{"formula": "Ba2HgO2Cl2", "sg": "C2/m", "xc": "HSEsol", "mean atomic volume [Å3/atom]": 24.0}
{"formula": "BaHgS2", "sg": "Pmc21", "xc": "r2SCAN", "maximum directional lattice thermal conductivity at 300 K from the Boltzmann transport equation with r2SCAN [W/(m·K)]": 1.26, "κL(isotopically pure)/κL(natural) − 1 (r2SCAN, 300 K) [%]": 0.5}
{"formula": "BaCrN2", "sg": "Cmce", "xc": "r2SCAN", "mean atomic volume [Å3/atom]": 16.2}
{"formula": "Na3Ga3Te2O12", "sg": "Ia-3d", "xc": "TASK", "calculated energy difference ΔEg between the smallest direct and fundamental band gaps in TASK [eV]": 0.00}
{"formula": "ordered Sn0.25Si0.75O2", "sg": "P3221", "xc": "HSE06", "calculated smallest direct band-gap energy Eg,dir [eV]": 5.64}
{"formula": "Fe5Ni4", "sg": "I4/mmm", "xc": "r2SCAN", "shear modulus G [GPa]": 60, "Young's modulus [GPa]": 164}
{"formula": "ZnAlSbTe", "sg": "R3m", "xc": "r2SCAN+rVV10", "ν of the most intense IR absorption [cm^-1]": 325, "band strength A of the most intense infrared absorption [km/mol per formula unit]": 333, "ΣI_IR/V (all modes) [km/mol per Å³]": 6.79, "relative contribution of the strongest band to the total infrared intensity [%]": 43, "highest Γ-point phonon frequency without LO–TO splitting [cm^-1]": 325}
{"formula": "TiVCu", "sg": "P4/nmm", "case": "(001) surface", "xc": "r2SCAN", "vacuum work function [eV]": 4.56}
{"formula": "lithium indium telluride", "sg": "I-42d", "experimental value": "band gap 1.5 eV (tetragonal, direct), density 4.87 g/cm³ (tetragonal)", "xc": "HSE06+D3", "calculated smallest direct band-gap energy Eg,dir [eV]": 2.47, "crystallographic density Dx [g/cc]": 5.08, "energy relative to competing phases [meV per atom]": -23}
{"formula": "hcp hafnium(10-10)", "experimental value": "Hf (P63/mmc): work function 3.53 eV (Richardson plot, bulk metal, thermionic emission)", "xc": "r2SCAN", "vacuum work function [eV]": 3.88}
{"formula": "CdSiAsP", "sg": "I212121", "xc": "r2SCAN", "r2SCAN electron-phonon coupling constant λ at a doping of 0.05 holes per atom": 0.359, "logarithmic average phonon frequency ω_log at 0.05 holes per atom in r2SCAN [meV]": 17.6, "r2SCAN superconducting transition temperature from anisotropic theory with 0.05 holes per atom [K]": 0.4, "r2SCAN superconducting transition temperature at a doping of 0.05 holes per atom [K]": 0.3}
{"formula": "antifluorite lithium selenide", "sg": "Fm-3m", "xc": "r2SCAN", "compression modulus [GPa]": 35}
{"formula": "SrCaSn", "sg": "Pnma", "xc": "r2SCAN", "shear modulus G [GPa]": 22, "Young's modulus [GPa]": 53}
{"formula": "CsMgScS3", "sg": "Cmcm", "xc": "r2SCAN", "mean atomic volume [Å3/atom]": 26.4}
{"formula": "Sc2Cu2P3", "sg": "R-3m", "xc": "r2SCAN", "enthalpy of formation [eV/atom]": -1.03}
{"formula": "BaAg(102)", "sg": "Pnma", "xc": "r2SCAN+rVV10", "surface formation energy [J/m^2]": 0.55}